Simulation summary

[r2SCAN shifted to the HSE06 gap] RbCoVSe3 (P21/m): theoretical absorption onset energy minus bandgap = 0.05 eV, threshold energy for direct absorption of 10 per micrometer = 1.36 eV, photovoltaic efficiency limit of a 0.5 μm film from direct optical transitions = 31.4 %
[r2SCAN+U shifted to the HSE06 gap] GaCrTaO6 (P42nm): theoretical absorption onset energy minus bandgap = 0.00 eV, threshold energy for direct absorption of 10 per micrometer = 2.33 eV, direct optical absorption coefficient α at λ = 589 nm = 3.9 per μm, photovoltaic efficiency limit of a 0.5 μm film from direct optical transitions = 26.3 %
[r2SCAN+rVV10 shifted to the HSE06 gap] monoclinic Rb2TlSb (P21/m): theoretical absorption onset energy minus bandgap = 0.02 eV, threshold energy for direct absorption of 10 per micrometer = 1.55 eV, direct optical absorption coefficient α at λ = 589 nm = 24 per μm, photovoltaic efficiency limit of a 0.5 μm film from direct optical transitions = 28.6 %
[r2SCAN+rVV10 shifted to the HSE06 gap] orthorhombic Rb2CrSe2 (Ibam): theoretical absorption onset energy minus bandgap = 0.00 eV, threshold energy for direct absorption of 10 per micrometer = 2.27 eV, direct optical absorption coefficient α at λ = 589 nm = 0.00 per μm, photovoltaic efficiency limit of a 0.5 μm film from direct optical transitions = 13.1 %